First-principles data

Calculations on a Ga atom (bonded to 4 O; 3.03 Å from the defect) at an O vacancy (charge 0; the missing O was bonded to 2 In and 1 Ga; nearest metals In at 1.9 Å, In at 1.9 Å, Ga at 3.0 Å, In at 3.1 Å and Ga at 3.5 Å) in InGaZnO4 in the amorphous phase with HSE06 on r²SCAN geometries (remark: such values missed their lab check; a learned potential made the glass) yield a quadrupole coupling C_Q of ⁷¹Ga of 27.6 MHz.